First-principles data

## w-Al₀.₆₇Sc₀.₃₃N(0001) capacitor (Pt(111) electrodes, shorted, V = 0), 8 cation planes thick, ordered alloy with zigzag chains of the rarer cation, fcc Pt strained to fit the film, abrupt single-domain model, with Ti in place of the metal of the electrode's first plane at its top interface, polarized toward the top interface, planes counted from the interface that the polarization points away from
r²SCAN+rVV10 results
remark: not checked against measurements; an electrode reconstructed
out-of-plane polar cation-anion offset in cation plane 1: 0.41 Å
out-of-plane polar cation-anion offset in cation plane 2: 0.47 Å
out-of-plane polar cation-anion offset in cation plane 3: 0.47 Å
out-of-plane polar cation-anion offset in cation plane 4: 0.47 Å
out-of-plane polar cation-anion offset in cation plane 5: 0.47 Å
out-of-plane polar cation-anion offset in cation plane 6: 0.47 Å

## WZ Al₀.₈₆Sc₀.₁₄N(0001) between W-terminated WN(0001) plates with no voltage across them, 8 cation planes thick, ordered alloy with zigzag chains of the rarer cation, NiAs-type WN strained to fit the film, abrupt single-domain model, planes counted from the interface that the polarization points away from
r²SCAN+rVV10 results
remark: not checked against measurements
out-of-plane polar cation-anion offset in cation plane 1: 0.57 Å
out-of-plane polar cation-anion offset in cation plane 2: 0.56 Å
out-of-plane polar cation-anion offset in cation plane 3: 0.57 Å
out-of-plane polar cation-anion offset in cation plane 4: 0.57 Å
out-of-plane polar cation-anion offset in cation plane 5: 0.57 Å
out-of-plane polar cation-anion offset in cation plane 6: 0.57 Å

## w-AlN(0001) capacitor (Al(111) electrodes, shorted, V = 0), 8 cation planes thick, fcc Al strained to fit the film, abrupt single-domain model, polarized from bottom to top, with one N vacancy in the layer of cation plane 2 from the bottom, one per 58 Å², neutral cell, planes counted from the interface that the polarization points away from
r²SCAN+rVV10 results
remark: not checked against measurements; an electrode reconstructed
out-of-plane polar cation-anion offset in cation plane 1: 0.51 Å
out-of-plane polar cation-anion offset in cation plane 2: 0.58 Å
out-of-plane polar cation-anion offset in cation plane 3: 0.60 Å
out-of-plane polar cation-anion offset in cation plane 4: 0.60 Å
out-of-plane polar cation-anion offset in cation plane 5: 0.60 Å
out-of-plane polar cation-anion offset in cation plane 6: 0.60 Å